Calculated properties

Crystal; Symmetry; System; Theory; Remark; Result
Tl2ScLiF6; Fm-3m; neutral Tl interstitial, 40-atom cell, from the pure elements; DFT-r2SCAN; -; E_f 4.84 eV
Sn5InNi3; P6/mmm; neutral Sn vacancy (next to 6 Ni), 27-atom cell; SOGGA11; -; density of states within about 0.4 eV of the Fermi energy 0.587 states/eV per atom
SnAuLa (11-20); P63mc; 9.5 Å film; SevenNet-l3i5 (machine-learned potential); -; specific surface energy 0.75 J/m²
rhombohedral trinickel diselenide (10-10); -; 6.9 Å film; DFT-r2SCAN; -; specific surface energy 0.93 J/m²
PdBa2Se (11-20); R-3m; 6.8 Å film; DFT-PBEsol; -; conduction band minimum below the vacuum level 2.76 eV
Mo2As3; C2/m; -; HISS; -; average volume per atom 16.9 Å³ per atom
α-nickel molybdate; C2/m; Sb at the Ni position (site 2 of 2), 1 in 4; AM05+U; -; "total spin magnetic moment of the cell 5 Bohr magnetons; maximum local spin moment 1.755 Bohr magnetons"
rock-salt BaO; Fm-3m; Zr substituting for Ba, 1 in 16; DFT-r2SCAN; -; ΔE_sub 0.08 eV
ordered Mg0.5Hg0.5Se; P21/m; Ag at the Hg position, 1 in 8; AK13; -; "calculated maximum gap around the Fermi energy 1.107 eV; calculated electronic gap between occupied and empty levels 0.000 eV"
WNbGe4 (110); C2/m; 12.4 Å film; SCAN; -; vacuum work function 4.91 eV
InBi2Se4Cl; C2/m; neutral Se vacancy (next to 2 Bi and 1 In), 24-atom cell; DD-RSH-CAM; doubtful; "calculated maximum gap around the Fermi energy 1.250 eV; calculated electronic gap between occupied and empty levels 1.250 eV"
Al3Co3Ru3ZrHf2; Imm2; -; r2SCAN+rVV10; -; energy of mixing ΔE_mix (reference states: HfRuCoAl and ZrRuCoAl, both in space group F-43m) 0.344 meV per atom